Formula; Symmetry; Method; Result
Na2PdPb; C2/m; DFT-r2SCAN; "interband ε2 (0.5 eV) 51; interband ε2 (0.75 eV) 33; interband ε2 (1 eV) 21; interband ε2 (1.25 eV) 15; interband ε2 (1.5 eV) 16; interband ε2 (2 eV) 10"
MgAu3Zn3; R-3; DFT-r2SCAN; "interband ε2 (3 eV) 9.9; interband ε2 (5 eV) 4.1"